{"compound": "Li4RhH5", "space_group": "I4/mmm", "method": "r2SCAN", "lattice constant a [angstrom]": 6.497, "lattice parameter c [angstrom]": 3.914}
{"compound": "polar Pca2₁ phase of ZrO2 with 3.12 cat.% Sn", "system": "stress-free, one quasi-random Zr31SnO64 cell", "method": "HSE06", "remark": "not checked against measurements", "a [angstrom]": 5.275, "unit-cell dimension along the b axis [angstrom]": 5.055, "lattice constant c [angstrom]": 5.084}